Calculated properties

r2SCAN+rVV10 predicts that a surface F atom (bonded to 2 Hf; 3.0 Å below the adsorbate-free surface's top heavy atom) beside intact adsorbed acetylacetone (enol) on fluorinated m-HfO₂(1̄11) at a coverage of 18.3 F atoms nm⁻² (surface coverage 0.76 nm⁻²) (remark: the surface is metastable, as it has a lower form; a bond of the surface opens) has a shortest F-Hf bond distance of 2.06 Å and a longest F-Hf bond distance of 2.08 Å.